Calculated properties

* a-InGaZnO$_{4}$ (cooling rate 3 K/ps), O atom (bonded to 3 In; to 4 In without the defect; 3.45 Å from the defect) at interstitial H (charge -1; as a hydroxyl; nearest metals Ga at 2.3 Å, Zn at 2.5 Å, Zn at 2.6 Å, In at 3.0 Å and Zn at 3.1 Å): r²SCAN (remark: such values missed their lab check; a learned potential made the glass; it may ionize in a larger cell; metals trap two of the electrons, and in HSE06 such forms are almost never as stable as charge +1) quadrupole coupling C_Q of ¹⁷O 5.48 MHz, field-gradient asymmetry η 0.22